Calculated properties

formula  space group  case  theory  remark  result
SrIrCl₆  No. 15  at 300 K  r2SCAN+rVV10  -  cubic anharmonicity of the forces at classical thermal amplitudes as a percentage of the harmonic term 18; four-phonon scattering as a percentage of all scattering of heat-carrying phonons 13; coherence contribution to lattice thermal conductivity in percent 19
BaNi(SeO₃)₂  No. 15  at 300 K  r2SCAN+U  -  lattice heat conductivity 1.4 W/m-K; isotopically pure lattice thermal conductivity 1.4 W/m-K; lattice thermal conductivity at a crystallite size of 100 nm 1.2 W/m-K; thermal diffusivity α (lattice only) 0.68 mm²/s; heat capacity at constant volume (Cv) 2.01 MJ/(m³ K); mode-heat-capacity-weighted average anharmonic linewidth as a percentage of frequency 4.5
BaAsSe₂  No. 5  -  r2SCAN+rVV10  has imaginary modes; without LO-TO splitting  highest phonon wavenumber at q = 0 (without LO–TO splitting) 256 cm^-1
CuGeAsTe  R3m  -  PBEsol+SOC  -  resistivity ρ at 300 K 53.0 micro-ohm cm
Cu₂MgTiSe₄  No. 121  electrons in the conduction band  r2SCAN+SOC  The undoped crystal's own electrons and holes change the coefficient by 10 μV/K or more up to 10¹⁹ per cm³ at 900 K, and the second set's often at heavier doping and lower temperature too. Those values hang on the gap, and on giving electrons and holes the same relaxation time. r2SCAN usually makes a gap too narrow. HSE06 gives these bands a gap of 1.71 eV  600 K Seebeck coefficient when doped to 1e+18 carriers per cubic centimeter -645 μV/K; 600 K Seebeck coefficient when doped to 1e+19 carriers per cubic centimeter -453 μV/K; 600 K Seebeck coefficient when doped to 1e+20 carriers per cubic centimeter -265 μV/K; 600 K Seebeck coefficient when doped to 1e+21 carriers per cubic centimeter -114 μV/K
Tl₂SiSe₃  No. 2  -  r2SCAN+rVV10  -  first moment of the normalized thallium partial phonon density of states 41 cm^-1; first moment of the normalized silicon partial phonon density of states 361 cm^-1; first moment of the normalized selenium partial phonon density of states 126 cm^-1
NbVP  Pnma  -  DFT (r2SCAN)  -  plasma frequency 4.2 eV; rms Fermi velocity √⟨v_F²⟩ 0.40 ×10⁶ m/s; density of states at the Fermi level for both spins 0.59 per eV per atom; electron–phonon coupling constant λ 0.57; transport EPC parameter 0.59; λtr-weighted median phonon energy 21 meV
natrolite (Na₂Al₂Si₃O₁₀·2H₂O)  -  -  DFT (r2SCAN)  without LO-TO splitting  highest phonon wavenumber at q = 0 (without LO–TO splitting) 3705 cm^-1